## bare (100) face of TiN, reaction MoCp2H2 → MoH2(C5H5)* + C5H5* (MoCp2H2 = bis(cyclopentadienyl)dihydridomolybdenum), 1.16 nm² cell, gas at 10 Pa
transition-state theory on rev-vdW-DF2//r2SCAN+rVV10 results
remark: this method missed its lab check on sticking probabilities; a higher saddle may lie on the way; crowded by its periodic images; the adsorbed molecule has a nearly broken bond; the product can fall back, so it assumes a further step that takes 1 s
log10 of the net rate per site in s⁻¹ at 150 °C, ignoring competing reactions: 1.6
log10 of the net rate per site in s⁻¹ at 250 °C, ignoring competing reactions: 1.4
log10 of the net rate per site in s⁻¹ at 350 °C, ignoring competing reactions: 1.2
log10 of the net rate per site in s⁻¹ at 450 °C, ignoring competing reactions: -0.1

## amorphous HfO2 with 6.7 OH per nm², reaction O-H* + HfCp(NMe2)3 → O-Hf(C5H5)(NMe2)2* + HNMe2 (HfCp(NMe2)3 = (cyclopentadienyl)tris(dimethylamido)hafnium) at a full inhibitor layer of aniline (bound by aniline + OH* → C6H6N* + H2O; 4.2 per nm²), 1.19 nm² cell, gas at 10 Pa
transition-state theory on rev-vdW-DF2//r2SCAN+rVV10 results
remark: not checked against measurements; a spectator ligand has slipped on or left its metal; a surface atom is drawn up, over an unknown barrier; an unconfirmed saddle; one patch of a glass that a learned potential made; with estimated vibrations
log10 of the net rate per site in s⁻¹ at 150 °C, ignoring competing reactions: -27.1
log10 of the net rate per site in s⁻¹ at 250 °C, ignoring competing reactions: -23.3
log10 of the net rate per site in s⁻¹ at 350 °C, ignoring competing reactions: -20.7

## amorphous Al₂O₃ surface bearing 7.2 OH groups per nm², reaction [C2H3O2]* + Mo(C6H6)2 → [C2H3O2]Mo(C6H6)* + C6H6 at a full inhibitor layer of acetic acid (bound by AcOH + OH* → C2H3O2* + H2O; 5.4 per nm²), 1.11 nm² cell, gas at 10 Pa
transition-state theory on HSE06-D3(BJ)//r2SCAN+rVV10 results
remark: not checked against measurements; a structure isn't fully relaxed; from a constrained structure, not a true saddle; one patch of a glass that a learned potential made; the reference layer relaxed to a lower form; the slab has a lower form; with estimated vibrations
log10 of the net rate per site in s⁻¹ at 150 °C, ignoring competing reactions: -15.1
log10 of the net rate per site in s⁻¹ at 250 °C, ignoring competing reactions: -11.6
log10 of the net rate per site in s⁻¹ at 350 °C, ignoring competing reactions: -9.2

## amorphous SiO₂ surface bearing 4.1 OH groups per nm², reaction [C2H3O2]* + Zr(NMe2)4 → NMe2* + [C2H3O2]Zr(NMe2)3 (Zr(NMe2)4 = tetrakis(dimethylamido)zirconium) at a full inhibitor layer of acetic acid (bound by AcOH + OH* → C2H3O2* + H2O; 3.4 per nm²), 1.45 nm² cell, gas at 10 Pa
transition-state theory on HSE06-D3(BJ)//r2SCAN+rVV10 results
remark: not checked against measurements; from a constrained structure, not a true saddle; one patch of a glass that a learned potential made; the slab has a lower form; with estimated vibrations
log10 of the net rate per site in s⁻¹ at 150 °C, ignoring competing reactions: 0.4
log10 of the net rate per site in s⁻¹ at 250 °C, ignoring competing reactions: -0.7
log10 of the net rate per site in s⁻¹ at 350 °C, ignoring competing reactions: -1.4

## clean (110) surface of tungsten, reaction Mo(NtBu)2(NMe2)2 → Mo(NtBu)2(NMe2)* + NMe2* (Mo(NtBu)2(NMe2)2 = bis(tert-butylimido)bis(dimethylamido)molybdenum) at a full inhibitor layer of trimethoxy(propyl)silane (bound by Si(nPr)(OMe)3 → SiC5H13O2* + CH2O* + ½ H2; 2.0 per nm²), 1.48 nm² cell, gas at 10 Pa
transition-state theory on rev-vdW-DF2//r2SCAN+rVV10 results
remark: not checked against measurements; a product has no bond to the surface, and might desorb; the inhibitors move aside, over an unknown barrier; with estimated vibrations
log10 of the net rate per site in s⁻¹ at 150 °C, ignoring competing reactions: -39.1
log10 of the net rate per site in s⁻¹ at 250 °C, ignoring competing reactions: -32.9
log10 of the net rate per site in s⁻¹ at 350 °C, ignoring competing reactions: -28.7

## clean (0001) surface of ruthenium, reaction Hf(NMe2)4 → C8H23HfN4* + H* (by C-H scission; Hf(NMe2)4 = tetrakis(dimethylamido)hafnium) at a full inhibitor layer of bis(dimethylamino)dimethylsilane (bound by SiMe2(NMe2)2 → SiC6H17N2* + ½ H2; 1.9 per nm²), less one molecule per cell,, 1.57 nm² cell, gas at 10 Pa
transition-state theory on r2SCAN+rVV10 results
remark: not checked against measurements; an unconfirmed saddle; assumes that the H is carried off; with estimated vibrations
log10 of the net rate per site in s⁻¹ at 150 °C, ignoring competing reactions: 3.5
log10 of the net rate per site in s⁻¹ at 250 °C, ignoring competing reactions: 1.6
log10 of the net rate per site in s⁻¹ at 350 °C, ignoring competing reactions: 0.3

## amorphous Si₃N₄ surface with 4.3 NH₂ nm⁻² and 4.3 NH nm⁻², reaction N-H* + Ru(C6H6)(chd) → N-Ru(C6H6)(chd·H)* (Ru(C6H6)(chd) = (benzene)(1,3-cyclohexadiene)ruthenium), 1.16 nm² cell, gas at 10 Pa
transition-state theory on rev-vdW-DF2//r2SCAN+rVV10 results
remark: this method missed its lab check on sticking probabilities; a lower path may exist; its edge-sharing tetrahedra may be unusually reactive; one patch of a glass that a learned potential made; other bonds change too; the product can fall back, so it assumes a further step that takes 1 s; the slab has a lower form
log10 of the net rate per site in s⁻¹ at 150 °C, ignoring competing reactions: -17.5
log10 of the net rate per site in s⁻¹ at 250 °C, ignoring competing reactions: -17.1
log10 of the net rate per site in s⁻¹ at 350 °C, ignoring competing reactions: -16.8
log10 of the net rate per site in s⁻¹ at 450 °C, ignoring competing reactions: -16.6